Calculated properties

r²SCAN+rVV10 predicts that the reaction RhCl2* + CO(g) → RhCl2(CO)* at the added Rh atom (originally bonded to 3 Rh) on (111) surface of rhodium with one adatom (periodic surface cell, 1.55 nm² in area) (remark: not checked against measurements; a state may be metastable; its electronic state is in doubt; r2SCAN+rVV10's magnetism here may be an artefact) has a reaction energy of the ligand's uptake of -2.03 eV. RPBE//r²SCAN+rVV10 predicts that the reaction ZrCl2* + F* + SiCl4(g) → ZrCl3* + SiFCl3(g) at a top Zr atom (originally bonded to 6 F) on (-111) surface of β-ZrF$_4$ (periodic surface cell, 1.80 nm² in area) (remark: not checked against measurements; a state may be metastable) has a reaction energy of the ligand's uptake of 0.16 eV. ωB97M-V//r²SCAN+rVV10 gives the reaction Hf(OCH3)3* + Cl* + CH3OH(g) → Hf(OCH3)4* + HCl(g) at a top Hf atom (originally bonded to 4 O and 3 Cl) on HfO$_2$(-111) (monoclinic, chlorinated surface, 9.2 Cl/nm²) (periodic surface cell, 1.31 nm² in area) (remark: not checked against measurements; a state may be metastable; includes the strain of a crowded layer; may include a rearrangement of the surface) a reaction energy of the ligand's uptake of 0.02 eV. RPBE//r²SCAN+rVV10 predicts that the reaction Y* + pyridine(g) → Y(py)* (py = pyridine) at a top Y atom (originally bonded to 8 F) on (010) YF$_3$ surface (periodic surface cell, 1.66 nm² in area) (remark: not checked against measurements) has a reaction energy of the ligand's uptake of -0.18 eV.